DFT results

We ran r2SCAN+rVV10 on KBi4S6 in Cmcm and found that its density of electronic states at εF is 0.16 per eV per atom.